Simulation summary

Formula  Case  Functional  Remark  Segregation energy at the most stable site, relative to a substitutional site in bulk Ru (negative = favorable segregation) [eV]
F at the Σ7 (21-30)[0001] symmetric tilt grain boundary in hcp Ru  one solute atom per 0.61 nm²  RPBE  the same calculation in r2SCAN missed its lab check  -2.01